DFT results

Formula & Case & Functional & Remark & ΔE$_{sw}$ (switching barrier) [meV per formula unit] & c-axis spontaneous polarization, half the polarization change on switching [μC/cm2] \\
\hline
orthorhombic Pca2₁ HfO$_2$ & (001) film at +2% biaxial strain, uniform polarization reversal through the tetragonal structure & DFT (LDA) & not checked against measurements; the tetragonal structure is no minimum here, so the path may pass by others & 84.7 & 50.6 \\